Simulation summary

At the HISS level, Cl on O's site in amorphous In-Zn oxide (In:Zn = 2:1) (at an O site originally bonded to Zn at 1.87 Å, In at 2.04 Å, Zn at 2.05 Å) (remark: a learned potential made the glass; not checked against measurements; one site in one model; one of its charges may have a lower form; includes a lasting rearrangement of the glass) shows a (−1/+1) level's depth below the conduction band minimum of -0.49 eV. At the HSE06 (relaxed in HSE06) level, interstitial O in amorphous InGaZnO4 of low density (5.53 g/cm³) (at a site where it rests at charge 0 as a peroxide ion, with O bonded to Zn at 1.89 Å, In at 2.10 Å, and O bonded to Ga at 1.88 Å, Zn at 2.13 Å) (remark: a learned potential made the glass; not checked against measurements, and a related check on crystals missed; the RPA puts such levels lower in energy; one site in one model) shows a (−2/0) level's depth below the conduction band minimum of 1.10 eV. According to DD-PBE0, amorphous indium gallium zinc oxide (In:Ga:Zn = 2:1:1 in atomic ratio) with interstitial oxygen (site hosting a peroxide anion at net defect charge 0, cation–O distances 2.05 Å (Ga), 2.49 and 2.60 Å (both In) for one atom, 2.15 and 2.21 Å (both In) for the other) (remark: a learned potential made the glass; not checked against measurements, and a related check on crystals missed; a single hole may be bound too weakly; one site in one model; a lower form of another sort isn't counted) has a (−2/−1) level's depth below the conduction band minimum of 1.87 eV and a (−2/−1) level relative to the valence band maximum of 1.29 eV. According to DD-RSH-CAM, sulfur at the arsenic position in CuAu-ordered Ga$_{0.5}$Al$_{0.5}$As (ordered alloy) (remark: a less sure level; may be too deep; this method missed its lab check) has a (0/+1) level's depth below the conduction band minimum of 0.19 eV. At the r²SCAN level, amorphous gallium zinc oxide (1:2 Ga:Zn) with one O replaced by N (per-site values, averaged) (remark: a learned potential made the glass; not checked against measurements, and a related check on crystals missed; the RPA puts such levels lower in energy) shows a (−1/+1) level's depth below the conduction band minimum of 1.01 eV. At the HSE level, amorphous gallium zinc oxide (5:1 Ga:Zn) with one O replaced by N (avg. of 4 sites, 2 Ga + 1 Zn around the substituted O position) (remark: a learned potential made the glass; not checked against measurements, and a related check on crystals missed; the RPA puts such levels lower in energy) shows a (−1/+1) level's depth below the conduction band minimum of 1.59 eV. At the DD-RSH-CAM level, titanium at an interstitial site in rhombohedral MoS$_{2}$ (remark: a lower state may be missing; a less sure level; may be too deep; less sure for a partly filled d or f shell; a charge may not be stable; this method missed its lab check) shows a (+1/+2) level's depth below the conduction band minimum of 0.36 eV and a (0/+1) level's depth below the conduction band minimum of 0.18 eV. According to HSE06 (relaxed in HSE06), amorphous indium zinc oxide (1:3 In:Zn) with one O replaced by F (O site originally coordinated by three Zn at 1.95, 2.00 and 2.03 Å and one In at 2.05 Å) (remark: a learned potential made the glass; not checked against measurements; one site in one model; one of its charges may have a lower form; includes a lasting rearrangement of the glass) has a (−1/+1) level's depth below the conduction band minimum of -1.58 eV. According to r²SCAN, the Cl_O defect in a-In-Ga-Zn-O with a cation ratio of In:Ga:Zn = 1:1:2 (O site originally coordinated by Ga (1.88 Å) and three Zn (2.02, 2.07 and 2.08 Å)) (remark: a learned potential made the glass; not checked against measurements; one site in one model; one of its charges may have a lower form; may include the glass's own relaxation; in a larger cell the conduction band may take its electrons) has a (−1/+1) level's depth below the conduction band minimum of -1.44 eV. According to HISS, amorphous indium gallium tin oxide (In:Ga:Sn = 4:1:1 in atomic ratio) with interstitial hydrogen (per-site values, averaged) (remark: a learned potential made the glass; not checked against measurements; some of its traps are shallow in r2SCAN, and may ionise in a larger cell) has a (−1/+1) level's depth below the conduction band minimum of -0.76 eV and an E$_{C}$ − ε(+1/-1) after any downhill hop in each charge state of -0.73 eV. At the HSE level, Hf_N defect in a freestanding h-BN monolayer (remark: the same atoms are lower as another defect; the conduction band edge is a weakly bound state; such values missed their lab check) shows a (0/+1) level's depth below the conduction band minimum of 4.28 eV and a (−1/0) level's depth below the conduction band minimum of 1.73 eV. According to r²SCAN, amorphous indium hafnium zinc oxide (In:Hf:Zn = 3:1:2 in atomic ratio) with interstitial hydrogen (realization no. 6 of the 145-atom cell) (remark: a learned potential made the glass; not checked against measurements; the RPA puts such levels lower in energy) has an E$_{CBM}$ − ε(+1/-1) for the lowest-energy site at each q (hydride only at q = -1) of -0.98 eV and a (+1/-1) charge transition level below the conduction band minimum, between the most stable site of each charge state of -0.39 eV.